DFT results

Task: estimate the DFT (PBEsol) result for the band of the O-H stretch of weakly hydrogen-bonded OH bonded to Si (one mode per cell) at the reacting site before the step O-H* + HfCl4 → O-HfCl3* + HCl on amorphous SiO2 with 4.1 OH per nm² (1.5 nm² cell) (remark: not checked against measurements; one small patch, and a learned potential made the glass).
Answer: infrared intensity (per cell, field normal to the surface) 18 km/mol

Task: estimate the DFT (PBEsol) result for the band of the rock of SiH2 bonded to Ge and Si (mixed with the motion of the slab's own bonds; one mode per cell) at the reacting site before the step SiH2* → SiH* + H* (bridging neighbouring atoms of two dimers in one row (Si and Ge)) on otherwise bare Si(001)-2×1 (lateral cell size 2.4 nm²) (remark: not checked against measurements).
Answer: infrared intensity (per cell, field normal to the surface) 0.5 km/mol